DFT results

HSE06 run on Sn2GeSi (space group No. 122) finished: maximum directional lattice thermal conductivity κ_lat at room temperature (BTE with HSE06 force constants) = 62.94 W/m·K
HSE06 run on Sn2Ge (space group No. 96), temperature: 300 finished: maximum directional lattice thermal conductivity κ_lat at room temperature (BTE with HSE06 force constants) = 7.09 W/m·K, directionally averaged lattice thermal conductivity κL of the isotopically pure crystal at room temperature from the HSE06 phonon BTE = 6.27 W/m·K, 4-phonon scattering normalised by total scattering for heat-transporting modes at room temperature (phonon Boltzmann equation, HSE06 hybrid DFT) = 10.2 %, HSE06 BTE mean free path Λ50 at 50% thermal conductivity accumulation at room temperature = 334.6 nm, lattice thermal conductivity κa at room temperature (Boltzmann transport, HSE06 hybrid functional) = 7.09 W/m·K, bb component of the lattice thermal conductivity tensor at room temperature (BTE with HSE06 force constants) = 7.09 W/m·K
HSE06 run on Li7NbO6 (space group R3) finished: maximum directional lattice thermal conductivity κ_lat at room temperature (BTE with HSE06 force constants) = 4.22 W/m·K
HSE06 run on Be2GeSiN4 (space group Pmn21), temperature: 300 finished: maximum directional lattice thermal conductivity κ_lat at room temperature (BTE with HSE06 force constants) = 100.12 W/m·K, directionally averaged lattice thermal conductivity κL of the isotopically pure crystal at room temperature from the HSE06 phonon BTE = 102.17 W/m·K, 4-phonon scattering normalised by total scattering for heat-transporting modes at room temperature (phonon Boltzmann equation, HSE06 hybrid DFT) = 1.2 %, HSE06 BTE mean free path Λ50 at 50% thermal conductivity accumulation at room temperature = 294.2 nm, lattice thermal conductivity κa at room temperature (Boltzmann transport, HSE06 hybrid functional) = 100.12 W/m·K, bb component of the lattice thermal conductivity tensor at room temperature (BTE with HSE06 force constants) = 73.67 W/m·K
HSE06 run on SnGeO4 (space group No. 65), temperature: 300 finished: maximum directional lattice thermal conductivity κ_lat at room temperature (BTE with HSE06 force constants) = 40.57 W/m·K, directionally averaged lattice thermal conductivity κL of the isotopically pure crystal at room temperature from the HSE06 phonon BTE = 35.24 W/m·K, 4-phonon scattering normalised by total scattering for heat-transporting modes at room temperature (phonon Boltzmann equation, HSE06 hybrid DFT) = 3.5 %, HSE06 BTE mean free path Λ50 at 50% thermal conductivity accumulation at room temperature = 68.6 nm, lattice thermal conductivity κa at room temperature (Boltzmann transport, HSE06 hybrid functional) = 26.11 W/m·K, bb component of the lattice thermal conductivity tensor at room temperature (BTE with HSE06 force constants) = 35.00 W/m·K
HSE06 run on GaGeSiP (space group No. 160), temperature: 300 finished: maximum directional lattice thermal conductivity κ_lat at room temperature (BTE with HSE06 force constants) = 84.81 W/m·K, directionally averaged lattice thermal conductivity κL of the isotopically pure crystal at room temperature from the HSE06 phonon BTE = 97.26 W/m·K, 4-phonon scattering normalised by total scattering for heat-transporting modes at room temperature (phonon Boltzmann equation, HSE06 hybrid DFT) = 10.4 %, HSE06 BTE mean free path Λ50 at 50% thermal conductivity accumulation at room temperature = 585.6 nm, lattice thermal conductivity κa at room temperature (Boltzmann transport, HSE06 hybrid functional) = 81.72 W/m·K, bb component of the lattice thermal conductivity tensor at room temperature (BTE with HSE06 force constants) = 81.72 W/m·K
HSE06 run on 2H-CuAlO2 (space group P63/mmc), temperature: 300 finished: maximum directional lattice thermal conductivity κ_lat at room temperature (BTE with HSE06 force constants) = 80.97 W/m·K, directionally averaged lattice thermal conductivity κL of the isotopically pure crystal at room temperature from the HSE06 phonon BTE = 62.59 W/m·K, 4-phonon scattering normalised by total scattering for heat-transporting modes at room temperature (phonon Boltzmann equation, HSE06 hybrid DFT) = 6.0 %, HSE06 BTE mean free path Λ50 at 50% thermal conductivity accumulation at room temperature = 76.1 nm, lattice thermal conductivity κa at room temperature (Boltzmann transport, HSE06 hybrid functional) = 51.44 W/m·K, bb component of the lattice thermal conductivity tensor at room temperature (BTE with HSE06 force constants) = 51.44 W/m·K; vs observed: CuAlO2 (delafossite, R-3m): thermal conductivity = 3.5 W/(m K) (298 K, bulk material)
HSE06 run on CaMg3Ti4O12 (space group R3), temperature: 300 finished: maximum directional lattice thermal conductivity κ_lat at room temperature (BTE with HSE06 force constants) = 6.65 W/m·K, directionally averaged lattice thermal conductivity κL of the isotopically pure crystal at room temperature from the HSE06 phonon BTE = 6.42 W/m·K, 4-phonon scattering normalised by total scattering for heat-transporting modes at room temperature (phonon Boltzmann equation, HSE06 hybrid DFT) = 4.5 %, HSE06 BTE mean free path Λ50 at 50% thermal conductivity accumulation at room temperature = 49.3 nm, lattice thermal conductivity κa at room temperature (Boltzmann transport, HSE06 hybrid functional) = 6.65 W/m·K, bb component of the lattice thermal conductivity tensor at room temperature (BTE with HSE06 force constants) = 6.65 W/m·K